r2SCAN gives an O atom (bonded to 3 In; 2.81 Å from the defect) at interstitial H (charge -1; as a hydroxyl; nearest metals In at 2.6 Å, In at 2.7 Å, In at 3.0 Å, In at 3.1 Å and In at 3.2 Å) in a-In2O3 (remark: such values missed their lab check; a learned potential made the glass; it may ionize in a larger cell; metals trap two of the electrons, and in HSE06 such forms are almost never as stable as charge +1; includes a lasting rearrangement of the glass) a quadrupole coupling C_Q of ¹⁷O of 5.31 MHz and a field-gradient asymmetry η of 0.46.